We ran r²SCAN+rVV10 shifted to the HSE06 gap on Rb2ErTmSe4 (space group P2/m) and found that its index of refraction at 589 nm for light polarized perpendicular to the ab-plane is 2.31, its refractive index at 589 nm for light polarized along b is 2.45 and its refractive index at 589 nm for light polarized along a is 2.45.
We ran r²SCAN+rVV10 shifted to the HSE06 gap on monoclinic Cd1 F2 H6 N2 (space group No. 12) and found that its refractive index at 589 nm for light polarized along b is 1.55, its refractive index n for 589 nm light polarised at 19° to the c axis is 1.56 and its RI at 589 nm (vibration direction 26° from a) is 1.59.
We ran r²SCAN+rVV10 shifted to the HSE06 gap on orthorhombic Au1 Ba1 La1 S2 Se1 (space group No. 63) and found that its refractive index at 589 nm for light polarized along a is 2.82, its refractive index at 589 nm for light polarized along b is 2.72 and its refractive index along the c axis at 589 nm is 2.77.
When LiTbO2 (space group Pnma) is calculated with r²SCAN shifted to the HSE06 gap, the refractive index at 589 nm for light polarized along a is 1.87, the refractive index at 589 nm for light polarized along b is 1.91 and the refractive index along the c axis at 589 nm is 1.84.
We ran r²SCAN+rVV10 shifted to the HSE06 gap on trigonal Br6 Cs2 Th1 (space group No. 164) and found that its ordinary refractive index at 589 nm is 1.86 and its refractive index along the c axis at 589 nm is 1.84.
When Tl3MnBr5 (space group I4/mcm) is calculated with r²SCAN+U+rVV10 shifted to the HSE06 gap, the ordinary refractive index at 589 nm is 2.29 and the refractive index along the c axis at 589 nm is 2.22.
We ran r²SCAN shifted to the HSE06 gap on hexagonal Ce3 Ge1 Na1 S7 (space group No. 173) and found that its ordinary refractive index at 589 nm is 2.37 and its refractive index along the c axis at 589 nm is 2.39.
We ran r²SCAN shifted to the HSE06 gap on rhombohedral Cl6 Hg1 Li2 Zn1 (space group No. 146) and found that its ordinary refractive index at 589 nm is 1.97 and its refractive index along the c axis at 589 nm is 1.95.